Calculated properties

Ba7Sb4O [C2/m], neutral Sb vacancy (8-fold site), 36-atom cell / r2SCAN+rVV10 / calculated widest gap near the Fermi level 0.507 eV / calculated gap between filled and empty levels 0.000 eV
CoAl₂S₄ (cobalt aluminum sulfide) [I4₁/amd], mercury on the aluminum site, 1 in 8 / HSE06 (remark: not the ground state; doubtful: the moment doesn't fit the electron count, so bands are partly filled on this k-mesh) / calculated widest gap near the Fermi level 0.873 eV / calculated gap between filled and empty levels 0.000 eV / net spin moment of the cell 11.75 μB / largest spin moment on one atom 2.561 μB